Calculations on a neutral Ra vacancy in RaPdO3 (P63mc) (30-atom cell) with r²SCAN yield an average outward relaxation of the first-neighbor shell around the defect of 0.071 angstrom and a maximum host-atom displacement of 0.103 angstrom.

Calculations on a neutral vacant Ca site (Va_Ca) (next to 3 Au, 1 Ca and 12 Pd) in AuCa3Pd8 (Cm, no. 8) (36-atom cell) with r²SCAN yield an average outward relaxation of the first-neighbor shell around the defect of -0.101 angstrom and a maximum host-atom displacement of 0.697 angstrom.

Calculations on a neutral Cl vacancy in Rb2PdF3Cl (Amm2) (28-atom cell) with r²SCAN yield an average outward relaxation of the first-neighbor shell around the defect of 0.026 angstrom and a maximum host-atom displacement of 0.205 angstrom.

Calculations on a neutral Y-on-In antisite (Y_In) in InNi2Y (P63/mmc, no. 194) (32-atom cell) with r²SCAN yield an average outward relaxation of the first-neighbor shell around the defect of 0.060 angstrom and a maximum host-atom displacement of 0.102 angstrom.

Calculations on a neutral La-on-In antisite (12-fold site) in LaFeIn5 (P4/mmm) (28-atom cell) with GGA-PBEsol (remark: not the ground state) yield an average outward relaxation of the first-neighbor shell around the defect of 0.026 angstrom and a maximum host-atom displacement of 0.089 angstrom.

With r²SCAN, we obtain for a neutral vacant Ti site (Va_Ti) (15-fold site) in CuSb5Ti10 (C2, no. 5) (32-atom cell) an average outward relaxation of the first-neighbor shell around the defect of 0.010 angstrom and a maximum host-atom displacement of 0.149 angstrom.

With r²SCAN, we obtain for a neutral vacant Si site (Va_Si) (6-fold site) in Hf2Ni4Si4Zr (C2/m, no. 12) (33-atom cell) an average outward relaxation of the first-neighbor shell around the defect of -0.005 angstrom and a maximum host-atom displacement of 0.259 angstrom.

Calculations on a neutral vacant Ge site (Va_Ge) (site 5 of 5) in Ge3Sn (C2, no. 5) (36-atom cell) with r²SCAN yield an average outward relaxation of the first-neighbor shell around the defect of -0.417 angstrom and a maximum host-atom displacement of 1.131 angstrom.

Calculations on a neutral Rh vacancy in CaMnRhP2 (I-4m2) (25-atom cell) with r²SCAN yield an average outward relaxation of the first-neighbor shell around the defect of -0.223 angstrom and a maximum host-atom displacement of 0.244 angstrom.

With r²SCAN, we obtain for a neutral Co-on-Ir antisite (Co_Ir) in CoF6Ir (R-3, no. 148) (32-atom cell) an average outward relaxation of the first-neighbor shell around the defect of 0.005 angstrom and a maximum host-atom displacement of 0.185 angstrom.

With HSE, we obtain for a neutral vacant O site (Va_O) (site 5 of 7) in Fe2O14P4Pb (P-1, no. 2) (42-atom cell) (remark: not the ground state) an average outward relaxation of the first-neighbor shell around the defect of -0.200 angstrom and a maximum host-atom displacement of 0.254 angstrom.

Calculations on a neutral vacant O site (Va_O) (site 4 of 4) in Ge3O8Sn (P2/m, no. 10) (48-atom cell) with r²SCAN yield an average outward relaxation of the first-neighbor shell around the defect of -0.018 angstrom and a maximum host-atom displacement of 0.056 angstrom.

Calculations on a neutral vacant Ni site (Va_Ni) in HfNiP (Pnma, no. 62) (24-atom cell) with r²SCAN yield an average outward relaxation of the first-neighbor shell around the defect of -0.028 angstrom and a maximum host-atom displacement of 0.092 angstrom.

With r2SCAN+D3(BJ), we obtain for a neutral vacant Hf site (Va_Hf) in Br2HfI2 (P2/c, no. 13) (30-atom cell) an average outward relaxation of the first-neighbor shell around the defect of -0.468 angstrom and a maximum host-atom displacement of 1.868 angstrom.

Calculations on a neutral Hf vacancy (site 3 of 3) in ScHf5N5 (P-1) (33-atom cell) with r²SCAN yield an average outward relaxation of the first-neighbor shell around the defect of 0.113 angstrom and a maximum host-atom displacement of 0.142 angstrom.

With HSE, we obtain for a neutral Ge vacancy in SnHfGe2O7 (C2) (33-atom cell) an average outward relaxation of the first-neighbor shell around the defect of 0.424 angstrom and a maximum host-atom displacement of 1.546 angstrom.

Calculations on a neutral vacant Sb site (Va_Sb) (site 2 of 2) in BiGaSb2Te6 (Cm, no. 8) (30-atom cell) with rVV10 yield an average outward relaxation of the first-neighbor shell around the defect of -0.077 angstrom and a maximum host-atom displacement of 0.642 angstrom.

With r²SCAN, we obtain for a neutral Pt-on-Yb antisite in YbPtSb (F-43m) (24-atom cell) an average outward relaxation of the first-neighbor shell around the defect of -0.183 angstrom and a maximum host-atom displacement of 0.183 angstrom.

Calculations on a neutral Ga-on-S antisite (Ga_S) in Ga2SSe (R-3m, no. 166) (32-atom cell) with r2SCAN+D3(BJ) yield an average outward relaxation of the first-neighbor shell around the defect of 0.081 angstrom and a maximum host-atom displacement of 0.129 angstrom.

Calculations on a neutral vacant Sn site (Va_Sn) (next to 3 Mg and 6 Yb) in MgSnYb (P31m, no. 157) (27-atom cell) with r²SCAN (remark: doubtful) yield an average outward relaxation of the first-neighbor shell around the defect of -0.036 angstrom and a maximum host-atom displacement of 0.148 angstrom.

Calculations on a neutral vacant Cu site (Va_Cu) in Bi3CuO6 (P2/m, no. 10) (40-atom cell) with r²SCAN yield an average outward relaxation of the first-neighbor shell around the defect of 0.572 angstrom and a maximum host-atom displacement of 0.588 angstrom.

Calculations on a neutral vacant Mg site (Va_Mg) in CaCuMg (P31m, no. 157) (27-atom cell) with r²SCAN yield an average outward relaxation of the first-neighbor shell around the defect of 0.013 angstrom and a maximum host-atom displacement of 0.301 angstrom.

With r²SCAN, we obtain for a neutral vacant In site (Va_In) in AsC2InTa4 (P-6m2, no. 187) (32-atom cell) an average outward relaxation of the first-neighbor shell around the defect of -0.007 angstrom and a maximum host-atom displacement of 0.062 angstrom.

Calculations on a neutral Ge vacancy (site 3 of 4) in Hf5Ti5Ge6 (Amm2) (32-atom cell) with r²SCAN yield an average outward relaxation of the first-neighbor shell around the defect of -0.028 angstrom and a maximum host-atom displacement of 0.111 angstrom.

With r2SCAN+D3(BJ), we obtain for a neutral S-on-Se antisite (S_Se) (site 6 of 6) in Mo3S4Se6W2 (Cm, no. 8) (30-atom cell) an average outward relaxation of the first-neighbor shell around the defect of -0.007 angstrom and a maximum host-atom displacement of 0.048 angstrom.

Calculations on a neutral vacant Ba site (Va_Ba) (site 2 of 2) in Ba6S5Te (C2/m, no. 12) (36-atom cell) with r²SCAN yield an average outward relaxation of the first-neighbor shell around the defect of 0.147 angstrom and a maximum host-atom displacement of 0.338 angstrom.

With r²SCAN, we obtain for a neutral vacant Ge site (Va_Ge) (site 1 of 10) in Ge5Si2 (R3m, no. 160) (42-atom cell) an average outward relaxation of the first-neighbor shell around the defect of -0.350 angstrom and a maximum host-atom displacement of 0.395 angstrom.

With r²SCAN, we obtain for a neutral Cu vacancy in MgCu2In (P63/mmc) (32-atom cell) an average outward relaxation of the first-neighbor shell around the defect of -0.001 angstrom and a maximum host-atom displacement of 0.147 angstrom.

With r²SCAN, we obtain for a neutral vacant Mo site (Va_Mo) (site 1 of 4) in Mo3Ta (P4/mmm, no. 123) (32-atom cell) an average outward relaxation of the first-neighbor shell around the defect of -0.036 angstrom and a maximum host-atom displacement of 0.036 angstrom.

With r²SCAN, we obtain for a neutral vacant Ti site (Va_Ti) (14-fold site) in Ge3Ti5 (Fmmm, no. 69) (32-atom cell) an average outward relaxation of the first-neighbor shell around the defect of -0.003 angstrom and a maximum host-atom displacement of 0.122 angstrom.

Calculations on a neutral Ta vacancy (next to 7 Al, 5 Ni and 2 Ta) in Ta2NbNi3Al6 (Cm) (36-atom cell) with r²SCAN yield an average outward relaxation of the first-neighbor shell around the defect of -0.040 angstrom and a maximum host-atom displacement of 0.249 angstrom.

Calculations on a neutral vacant Ca site (Va_Ca) in Ca2Pt3RhSn4 (P-4m2, no. 115) (30-atom cell) with r²SCAN yield an average outward relaxation of the first-neighbor shell around the defect of -0.008 angstrom and a maximum host-atom displacement of 0.108 angstrom.